First-principles data

| compound | theory | remark | n-type Schottky barrier height [eV] | p-type Schottky barrier height [eV] |
|---|---|---|---|---|
| CdZnTe2(001) covered by Cr3Si | r²SCAN with HSE06 band edges | this method failed a lab check: a barrier's change between two contacts on one III–V crystal; this method failed a lab check: a barrier's change between two nitrides or other such compounds on Si or Ge | 0.88 | 0.59 |